{"compound": "clean Si-Co-Si trilayer-terminated CoSi2(111)", "system": "surface Co atom (bonded to 7 Si, and to S of the adsorbate; 0.6 Å below the adsorbate-free surface's top heavy atom) beside intact adsorbed SO2, coverage 0.91 per nm²", "method": "RPBE ΔSCF on r2SCAN+rVV10 geometries", "remark": "its lab check passed, but had no case like this; its calibration, in a metal, may not carry over", "Co 2p3/2 XPS peak position on a Fermi-referenced binding-energy scale calibrated with one measured line [eV]": 778.74}
{"compound": "Cl-covered Si(001)-2×1 with rebonded SB steps", "system": "reaction GeH4(g) + Cl* → GeH3* + HCl(g) (exchange with a surface group; the two bonds swap partners) at a surface Si atom that is rebonded to a step, 4.73 nm² cell", "method": "r2SCAN+rVV10", "remark": "not checked against measurements", "energy barrier measured from the adsorbed state [eV]": 1.79, "ETS relative to separated reactants [eV]": 1.54, "reverse barrier height with respect to the products in their adsorbed state [eV]": 1.11, "overall kinetic barrier for reaction and desorption (largest cumulative climb between any state and a later one) [eV]": 1.79}
{"compound": "polar orthorhombic (Pca21) Hf0.5Zr0.5O2 with uncompensated vacancies on 3.12% of the O sites", "system": "(111) film at +2% biaxial strain, one quasi-random Hf16Zr16O62 cell, single domain, axis 1 the long one and 3 along the polarization as counted from fluorite", "method": "GGA-PBEsol", "remark": "not checked against measurements", "elastic stiffness coefficient c44 (Voigt notation) [GPa]": 79, "elastic stiffness coefficient c55 (Voigt notation) [GPa]": 72, "elastic stiffness coefficient c66 (Voigt notation) [GPa]": 112}
{"compound": "gas-phase EI fragmentation InH(OH2) + e⁻ → [In(OH2)]⁺ + H + 2e⁻", "method": "r2SCAN-D4//ωB97X-D3(BJ)", "remark": "not checked against measurements", "thermodynamic threshold energy at 0 K [eV]": 7.71}
{"compound": "polar orthorhombic Pca2₁ ZrO2 with an O vacancy at the 180° domain wall on (100)", "system": "with the tetragonal pattern kept and the polar layers in register, charge 0, defect at (0.25, 0.75, 0.25) of the non-polar parent's cell, 3-fold O site, one defect per 51 Å² of wall", "method": "r2SCAN on r2SCAN+rVV10 geometries", "remark": "not checked against measurements; the wall slides freely from some places; the fixed cell favours places midway through a step", "defect binding energy at the domain wall, where positive values favor binding [eV]": 0.155}
{"compound": "Si-substituted polar orthorhombic HfO2 (6.25% of cation sites) with plane-by-plane dopant filling of adjacent cation planes normal to the Pca2_1 c axis", "system": "stress-free, Hf30Si2O64 cell, uniform polarization reversal through the tetragonal structure", "method": "r2SCAN+rVV10", "remark": "not checked against measurements; the tetragonal structure is distorted", "polarization switching barrier [meV per formula unit]": 21.5, "energy of the polarization-reversed state with respect to the starting state, for a fixed dopant arrangement [meV per formula unit]": 0.0, "spontaneous polarization Ps (half the switched charge along c) [μC cm⁻²]": 45.5}
{"compound": "amorphous oxide of Ga and Zn in the atomic ratio 1:5", "system": "Ga atom (bonded to 4 O; 3.86 Å from the defect) at an O vacancy holding two H (charge +2; as one H on metal and a hydroxyl; the missing O was bonded to 4 Zn; nearest metals Zn at 2.1 Å, Zn at 2.2 Å, Zn at 2.3 Å, Zn at 2.8 Å and Zn at 3.7 Å)", "method": "r²SCAN", "remark": "not checked against measurements; a learned potential made the glass; without the cell's charged background, about 0.2 eV higher per unit of positive charge; with the core hole its sign may differ", "Ga 1s binding energy shift in the initial-state approximation, relative to the Ga mean in the pristine film [eV]": 0.14, "defect-induced initial-state shift in the Ga 1s binding energy of the same atom [eV]": 0.07}
{"compound": "clean (111) facet of Cu", "system": "HfCl4 adsorbed on a full inhibitor layer of trichloro(propyl)silane (bound by Si(nPr)Cl3 → SiC3H7Cl2* + Cl*; 2.0 per nm²), less one molecule per cell,, 1.48 nm² cell", "method": "r2SCAN+rVV10", "minimum interatomic distance between Cl of the adsorbed molecule and Cu of the substrate surface [Å]": 2.41, "minimum interatomic distance between Hf of the adsorbed molecule and Cu of the substrate surface [Å]": 2.92, "smallest separation between an Hf atom of the molecule and an Cl atom of an inhibitor [Å]": 2.47, "precursor Hf height relative to the top of the undisturbed layer (highest heavy atom) [Å]": -1.6, "net molecular charge in the adsorbed state (Bader partitioning) [e]": -0.09}
{"compound": "elementary step AlH2* + NiCl2* → AlH2Cl* + NiCl* on Al/Ni-terminated NiAl(110)", "method": "harmonic transition-state theory on RPBE//rev-vdW-DF2", "remark": "the saddle is only one stage's, and another may be higher; DFT didn't follow the whole path", "log10 of the site-normalized forward rate constant in s⁻¹ at unit coverages, 200 °C": 10.3, "log10 of the site-normalized forward rate constant in s⁻¹ at unit coverages, 300 °C": 10.7, "log10 of the site-normalized forward rate constant in s⁻¹ at unit coverages, 400 °C": 10.9, "log10(k_rev/s⁻¹) at 300 °C, per site at unit coverages": 7.4}
{"compound": "one Sn atom on free-standing monolayer h-BN with a single N vacancy", "method": "HSE06+rVV10 on r2SCAN+rVV10 geometries", "remark": "the same calculation in r2SCAN+rVV10 missed its lab check", "depth of the deepest binding site below the free-atom energy (positive if bound) [eV]": 2.89, "saddle-point energy for passing through, measured from the free-atom limit [eV]": 2.47, "ΔE_min (ref. adatom on pristine sheet) [eV]": -2.36, "saddle-point energy for permeation through the sheet, relative to an adatom on the pristine sheet [eV]": 3.01}
{"compound": "gas-phase dissociative ionization e⁻ + SiBr(OMe)2 → Si(OMe)2⁺ + Br + 2 e⁻", "method": "ωB97M-V//ωB97X-D3(BJ)", "remark": "not checked against measurements", "thermodynamic threshold energy at 0 K [eV]": 10.45}
{"compound": "GaAs", "system": "H at an interstitial site complexed with an As-site vacancy, charge -1, spin 1/2, about C1 symmetry, nucleus: As with 4 Ga at 2.44 to 2.48 Å, 2.48 Å from the atom with the most spin", "method": "HSE", "remark": "this charge is never the stable one; the isotropic part lacks core polarization; in a test radical the isotropic part was over 25% off the all-electron value", "⁷⁵As isotropic hfcc [MHz]": 131, "⁷⁵As dipolar hyperfine coupling A_dip (A∥ = A_iso + 2A_dip) [MHz]": 16.6}